ZnO, defect pair of N at the O position and Li at an interstitial site, spin-1/2 center with charge +1, near-Cs symmetry / PBEsol on HSE06 geometries / total spin population on the Li atoms 0.00 electrons / total spin population on the N atoms 0.53 electrons / total spin population on the O atoms 0.31 electrons / total spin population on the Zn atoms 0.17 electrons